First-principles data

Within DFT (r2SCAN), tetragonal Cu1 Fe1 Zn1 (I4mm, no. 107) is found to have a real part of the dielectric function at 633 nm of -8.1 and an absorptive part ε<sub>2</sub> of the complex permittivity for 633 nm light of 11.
Within DFT (r2SCAN), orthorhombic As2 Ca1 Rh1 (Pnma, no. 62) is found to have a 450 nm reflectance of 45 %, a 550 nm reflectance of 48 %, a 633 nm reflectance of 44 % and a 650 nm reflectance of 43 %.
monoclinic Ag1 Al11 Mg17 (Cm, no. 8) was studied in DFT (r2SCAN), where its nearest-neighbour Ag–Al distance equals 2.64 Å, its shortest Al–Al bond length equals 2.66 Å, its nearest-neighbour Mg–Ag distance equals 2.83 Å, its nearest-neighbour Mg–Al distance equals 2.87 Å and its shortest Mg–Mg bond length equals 3.01 Å.
orthorhombic Al1 Ca1 Ga1 S4 (Cmcm, no. 63) was studied in DFT (r2SCAN), where its ΔE<sub>hull</sub> equals 54 meV/atom, its E<sub>coh</sub> per atom equals 4.33 eV atom⁻¹ and its calculated density equals 2.76 g/cm³.